aqueous etching of the Hf-O bond in a Hf(OH)3-OTi(OH)3 cluster modelling doped or mixed HfO2 by HF assisted by H3O⁺, 3 further explicit waters, etchant at 1 mol/L, its parts already together, an alternative to the lowest path found, a path on which the metal first binds the new group by PBE0-D3(BJ)/SMD//B3LYP-D4 (remark: this method missed its lab check; the metal has fewer neighbors than in many solids, so may react far more easily than its film; the metal may hold too few waters; ωB97M-V's barriers on metals are below measured ones; forms with a further bridge, which can be much lower, were left out) → ΔG‡ at 25 °C (maximum rise in G from the reactants or any prior minimum) 77.1 kJ mol⁻¹